Computed values

1. GaBAs2 (P-4m2), Si substituting for B, 1 in 8: DFT-LDA (remark: doubtful) net spin magnetic moment per cell 0.000 Bohr magnetons, max. atomic spin moment m<sub>s</sub> 0.000 Bohr magnetons
2. zinc-blende aluminum arsenide (F-43m), neutral antisite aluminum on the arsenic sublattice (AlAs), 32-site supercell: HSE06+D3(BJ) (remark: doubtful) net spin magnetic moment per cell 0.250 Bohr magnetons, max. atomic spin moment m<sub>s</sub> 0.020 Bohr magnetons
3. AlInO<sub>3</sub> (R32), indium-site cadmium (CdIn), 1 of 8 replaced: DFT (PBE) net spin magnetic moment per cell 1 Bohr magnetons, max. atomic spin moment m<sub>s</sub> 0.100 Bohr magnetons
4. Heusler FeCo<sub>2</sub>Si, silicon-site germanium (GeSi), doped with 12.5% germanium: DFT (PBE) net spin magnetic moment per cell 44.82 Bohr magnetons, max. atomic spin moment m<sub>s</sub> 2.838 Bohr magnetons